Computed values

compound, space group, case, method, remark, result
trigonal In3Al2GaSb6, P31m, (0001) plane strained biaxially by +0.75%, SevenNet-0 (machine-learned potential), without LO-TO splitting, highest optical phonon frequency at Γ 269 1/cm
tetragonal Ti4VIr3, I4/mmm, -, LAK, doubtful: it includes the strain energy of another functional's geometry, heat of formation -0.87 eV atom⁻¹
trigonal CaAg2Se2, P-3m1, -, PET-OMAD-S (machine-learned potential), without LO-TO splitting, highest optical phonon frequency at Γ 187 1/cm
hexagonal lithium zinc phosphide, P6_3mc, -, PET-OMAD-S (machine-learned potential), -, modulus of rigidity (Hill average) 43.59 GPa; Hill-averaged Young's modulus 107.9 GPa; C11 136.1 GPa; C12 64.26 GPa; C13 23.22 GPa; C33 129.7 GPa